Formula	Space group	Method	Result
Ge3 S1 Se3 Y8	R-3m, #166	r2SCAN+rVV10	interband ε2 (0.5 eV) 38; interband ε2 (0.75 eV) 20; interband ε2 (1 eV) 13; interband ε2 (1.25 eV) 14; interband ε2 (1.5 eV) 11; interband ε2 (2 eV) 11
NbSn3	Imm2	r²SCAN	interband ε2 (3 eV) 27; interband ε2 (5 eV) 8.7
As2 Pd1 S3 Sc6	C2/m, #12	r²SCAN	interband ε2 (3 eV) 7.1; interband ε2 (5 eV) 8.5
Mg-Rh-Zn compound Mg₂Rh₄Zn₃	C2/m, #12	r²SCAN	interband ε2 (0.5 eV) 65; interband ε2 (0.75 eV) 58; interband ε2 (1 eV) 41; interband ε2 (1.25 eV) 36; interband ε2 (1.5 eV) 30; interband ε2 (2 eV) 17
Sr2Rh3Ga	R-3m	r²SCAN	interband ε2 (3 eV) 9.3; interband ε2 (5 eV) 6.3
Nd-Au-Al compound NdAuAl	Pnma, #62	r²SCAN	interband ε2 (3 eV) 9.2; interband ε2 (5 eV) 7.9
Ni₃As₂ (nickel arsenide)	Ibam, #72	r²SCAN	interband ε2 (3 eV) 13; interband ε2 (5 eV) 8.8
Pt3In	I4/mmm	r²SCAN	interband ε2 (3 eV) 14; interband ε2 (5 eV) 5.8
TiMo₃B₄ (titanium molybdenum boride)	Amm2, #38	r²SCAN	interband ε2 (0.5 eV) 67; interband ε2 (0.75 eV) 53; interband ε2 (1 eV) 37; interband ε2 (1.25 eV) 31; interband ε2 (1.5 eV) 26; interband ε2 (2 eV) 22
K₃Ga₂Sb₂ (potassium gallium antimonide)	Immm, #71	r2SCAN+rVV10	interband ε2 (3 eV) 9.1; interband ε2 (5 eV) 5.6
Pd-Pt-Cu compound Pd₂Pt₂Cu₅	P-1, #2	r²SCAN	interband ε2 (3 eV) 11; interband ε2 (5 eV) 5.4
Ta5Ga	Cmmm	r²SCAN	interband ε2 (0.5 eV) 92; interband ε2 (0.75 eV) 63; interband ε2 (1 eV) 43; interband ε2 (1.25 eV) 31; interband ε2 (1.5 eV) 24; interband ε2 (2 eV) 25
La₄Al₃O₁₀ (lanthanum aluminum oxide)	I4/mmm, #139	r²SCAN	interband ε2 (3 eV) 0.89; interband ε2 (5 eV) 0.57
Sc-Pt-Al-Sn compound Sc₃PtAl₃Sn₂	P-62m, #189	r²SCAN	interband ε2 (0.5 eV) 19; interband ε2 (0.75 eV) 11; interband ε2 (1 eV) 14; interband ε2 (1.25 eV) 20; interband ε2 (1.5 eV) 20; interband ε2 (2 eV) 22
P1 S1 Sc1	Pnma, #62	r²SCAN	interband ε2 (0.5 eV) 0.61; interband ε2 (0.75 eV) 2.3; interband ε2 (1 eV) 3.2; interband ε2 (1.25 eV) 6.6; interband ε2 (1.5 eV) 8.3; interband ε2 (2 eV) 8.0
MgCu5In7	Imm2	r²SCAN	interband ε2 (3 eV) 8.6; interband ε2 (5 eV) 3.8
Co-Ni-Al compound CoNi₂Al₃	P4/mmm, #123	r²SCAN	interband ε2 (0.5 eV) 18; interband ε2 (0.75 eV) 10; interband ε2 (1 eV) 8.7; interband ε2 (1.25 eV) 9.8; interband ε2 (1.5 eV) 9.8; interband ε2 (2 eV) 8.4
Ag-In-Ga compound Ag₁₀In₆Ga	P-31m, #162	r²SCAN	interband ε2 (3 eV) 7.5; interband ε2 (5 eV) 2.4
Sr-Ag-Ga compound Sr₂AgGa	P4/mmm, #123	r²SCAN	interband ε2 (0.5 eV) 69; interband ε2 (0.75 eV) 30; interband ε2 (1 eV) 19; interband ε2 (1.25 eV) 11; interband ε2 (1.5 eV) 8.6; interband ε2 (2 eV) 11
Sr-Cu-Sn compound SrCuSn₂	Cmcm, #63	r²SCAN	interband ε2 (3 eV) 15; interband ε2 (5 eV) 6.0
Dy-Zn compound DyZn	Pm-3m, #221	r²SCAN	interband ε2 (0.5 eV) 18; interband ε2 (0.75 eV) 16; interband ε2 (1 eV) 15; interband ε2 (1.25 eV) 19; interband ε2 (1.5 eV) 21; interband ε2 (2 eV) 19
Ba-Zn-Sn compound BaZnSn	P-6m2, #187	r²SCAN	interband ε2 (0.5 eV) 7.8; interband ε2 (0.75 eV) 3.0; interband ε2 (1 eV) 10; interband ε2 (1.25 eV) 28; interband ε2 (1.5 eV) 25; interband ε2 (2 eV) 9.1
As1 Ca2 Ge3 Ni4	P4mm, #99	r²SCAN	interband ε2 (3 eV) 11; interband ε2 (5 eV) 6.8
Ca₂MgIr₃Ge₄ (calcium magnesium iridium germanide)	P-4m2, #115	r²SCAN	interband ε2 (3 eV) 6.7; interband ε2 (5 eV) 6.0
Sr2Pt6GeP	Pmmn	r²SCAN	interband ε2 (0.5 eV) 86; interband ε2 (0.75 eV) 59; interband ε2 (1 eV) 30; interband ε2 (1.25 eV) 20; interband ε2 (1.5 eV) 16; interband ε2 (2 eV) 15
CaLa2Ni4In2	C2/m	r²SCAN	interband ε2 (3 eV) 12; interband ε2 (5 eV) 5.5
Sc-Pd-Pt compound Sc₄PdPt₃	P4/mmm, #123	r²SCAN	interband ε2 (3 eV) 3.0; interband ε2 (5 eV) 19
PdAu6In	P-6m2	r²SCAN	interband ε2 (3 eV) 8.3; interband ε2 (5 eV) 5.5
face-centered cubic Li	-	r²SCAN	interband ε2 (0.5 eV) 0.00; interband ε2 (0.75 eV) 0.00; interband ε2 (1 eV) 0.00; interband ε2 (1.25 eV) 0.00; interband ε2 (1.5 eV) 0.00; interband ε2 (2 eV) 0.00
Sr3Mg4Ga4	Immm	r²SCAN	interband ε2 (3 eV) 9.5; interband ε2 (5 eV) 4.1
C2 La4 S1	R-3m, #166	r2SCAN+rVV10	interband ε2 (3 eV) 7.6; interband ε2 (5 eV) 4.9
Mg-Au-In compound Mg₂Au₃In	P4/mmm, #123	r²SCAN	interband ε2 (3 eV) 4.2; interband ε2 (5 eV) 3.2